transition-state theory on HSE06-D3(BJ)//r2SCAN+rVV10 predicts that the reaction OH* + EtSH → SEt* + H2O (EtSH = ethanethiol) on amorphous HfO2 surface with an OH density of 6.7 nm⁻² (1.19 nm² supercell, gas pressure 10 Pa) (remark: not checked against measurements; one patch of a glass that a learned potential made) has an E_a for desorption of the gaseous product (Arrhenius, 250 °C) of 0.74 eV and a base-10 logarithm of the product desorption rate constant in s⁻¹ at 250 °C of 9.2. transition-state theory on optB88-vdW//r2SCAN+rVV10 gives the reaction OH* + PhSH → SPh* + H2O (PhSH = benzenethiol) on methylated a-SiO2 (SiOCH model) with 2.8 Si-CH3 and 1.4 OH per nm² (1.45 nm² supercell, gas pressure 10 Pa) (remark: not checked against measurements; one patch of a glass that a learned potential made; the slab may have a lower form) an E_a for desorption of the gaseous product (Arrhenius, 250 °C) of 0.28 eV and a base-10 logarithm of the product desorption rate constant in s⁻¹ at 250 °C of 11.7. transition-state theory on ωB97M-V//r2SCAN+rVV10 predicts that the reaction Mo(CO)6 → Mo(CO)5* + CO at a full inhibitor layer of butylamine (bound by BuNH2 + OH* → C4H10N* + H2O; 3.6 per nm²), less one molecule per cell, on amorphous Al2O3 surface with an OH density of 7.2 nm⁻² (1.11 nm² supercell, gas pressure 10 Pa) (remark: not checked against measurements; one patch of a glass that a learned potential made; the separated products may be too high; the slab has a lower form; with estimated vibrations) has an E_a for desorption of the gaseous product (Arrhenius, 250 °C) of 0.31 eV and a base-10 logarithm of the product desorption rate constant in s⁻¹ at 250 °C of 12.7. transition-state theory on rev-vdW-DF2//r2SCAN+rVV10 predicts that the reaction Ru(C6H6)(chd·H)* + H2 → Ru(chd·H)(H2)* + C6H6 (with the co-reactant's H-H bond parted) on amorphous Si3N4 with 4.3 NH2 and 4.3 NH per nm², carrying the product of N-H* + Ru(C6H6)(chd) → N-Ru(C6H6)(chd·H)* (1.16 nm² supercell, gas pressure 10 Pa) (remark: not checked against measurements; its edge-sharing tetrahedra may be unusually reactive; one patch of a glass that a learned potential made; the precursor's own reaction is doubtful; the slab has a lower form) has an E_a for desorption of the gaseous product (Arrhenius, 250 °C) of 0.75 eV and a base-10 logarithm of the product desorption rate constant in s⁻¹ at 250 °C of 9.1.